* Cu2P (111) surface (Fm-3m, cubic), 9.4 Å thick: GGA-PBEsol DOS near E_F (about ±0.2 eV) 0.535 states/eV per atom
* BiSrAsO5 (P-1, triclinic), neutral Sr vacancy, 32-atom simulation cell: r2SCAN meta-GGA net magnetic moment of the simulation cell (spin only) 0.000 Bohr magnetons, maximum site-projected spin moment 0.259 Bohr magnetons
* SnSi3C2Ge2 (P3m1, trigonal), Bi dopant on a Si site (next to 3 C and 1 Ge), 1 out of 12: PBEsol+D3 (remark: doubtful: it includes the strain energy of another functional's geometry) substitution energy 0.4 eV
* BaO, (10-10)-oriented film, t ≈ 8 Å, outermost Ba atoms replaced with Ca: GGA-PBEsol ionization potential (IP) 3.7 eV
* Mg2CaS3 (010) surface (Immm, orthorhombic), 8.1 Å thick: HSE06 hybrid DFT ⟨d_NN⟩ 2.611 Å, film thickness t from the outermost nuclear positions 5.600 Å, minimum interatomic distance 2.537 Å
* SnSi5 (P1, triclinic), neutral Si vacancy (site 6 of 10), Sn-rich limit, 36-atom supercell: rVV10 (remark: doubtful: it includes the strain energy of another functional's geometry) energy of formation 1.2 eV
* SrLa2 (P-3m1), (10-11) surface, 15.5 Å film: r2SCAN+D4 surface energy 0.6 J/m²
* ZnVSrF6 (P312, trigonal), neutral interstitial Cu atom, 27-atom simulation cell: r2SCAN meta-GGA net magnetic moment of the simulation cell (spin only) 8 Bohr magnetons, maximum site-projected spin moment 2.302 Bohr magnetons
* Ni3Ge (P63/mmc, hexagonal), neutral Ge-on-Ni antisite defect, Ni-rich limit, 24-atom supercell: GGA-PBEsol energy of formation 1.8 eV
* MgHgPbSiP4 (I-4): r2SCAN0 energy of mixing ΔE_mix (reference states: MgHgSi2P4 and MgHgPb2P4, both in space group I-4) 2.898 meV/atom
* NaHClBr (Cm, monoclinic), Te dopant on a Br site, 1 out of 9: r2SCAN meta-GGA net magnetic moment of the simulation cell (spin only) 1 Bohr magnetons, maximum site-projected spin moment 0.378 Bohr magnetons
* VNbO5 (Pnma, orthorhombic), Ge dopant on a Nb site, 1 out of 4: r2SCAN meta-GGA calculated width of the largest electronic gap close to E_F 2.376 eV, calculated occupied-unoccupied gap 0.000 eV
* infinite-layer CuSrO2, Li dopant on a Cu site, 1 out of 8: r2SCAN meta-GGA cell parameter a 3.908 Å, unit cell dimension c 3.442 Å, mean dopant-site bond length (CN = 4) 2.052 Å, relative variation of the volume per atom -0.095 %
* LaSr2Te3, (11-20)-oriented film, ~9 Å thick ({110} of the parent cubic lattice), outermost Sr replaced by Pb: r2SCAN meta-GGA calculated bandgap 0.2 eV
* Co2RhHf3 (100) surface (Cmmm, orthorhombic), 6.7 Å thick: optPBE-vdW calculated bandgap 0.0 eV
* V2PdTe6, 2D slab: HSE06 hybrid DFT work function 5.1 eV
* W2NbS3Te3 (Cm, monoclinic), 2D slab, 2L: r2SCAN+rVV10 DOS near E_F (about ±0.2 eV) 0.395 states/eV per atom
* VCs2F4 (001) surface (I4/mmm, tetragonal), 21.9 Å thick: r2SCAN+D3(BJ)-ATM (remark: not the ground state; doubtful) calculated bandgap 0.8 eV
* AlBN2 (010) surface (Pc, monoclinic), 16.9 Å thick: BLYP (remark: doubtful: it includes the strain energy of another functional's geometry) surface energy 2.0 J/m²
* Pd4La2Ge3As (P4mm, tetragonal), neutral As-on-Ge antisite defect (site 3 of 3), 30-atom simulation cell: rVV10 DOS near E_F (about ±0.4 eV) 0.511 states/eV per atom
* AlGa5As4Sb2 (Pmm2, orthorhombic), In dopant on a Ga site (site 2 of 5), 1 out of 10: HSE06 hybrid DFT calculated width of the largest electronic gap close to E_F 0.864 eV, calculated occupied-unoccupied gap 0.864 eV
* SnGeO4 (Pmmm, orthorhombic): HSE06 hybrid DFT calculated width of the largest electronic gap close to E_F 2.716 eV, calculated occupied-unoccupied gap 2.716 eV
* In4Pt16Ce3La (P-43m, cubic): HSE06 hybrid DFT (remark: doubtful: it includes the strain energy of another functional's geometry) energy of mixing ΔE_mix (reference states: CePt4In and LaPt4In, both in space group F-43m) 3.023 meV/atom
* TiCrMnAl (F-43m): MACE-MPA-0 (machine-learned potential) (remark: without LO-TO splitting) highest optical phonon frequency at Γ 332 cm-1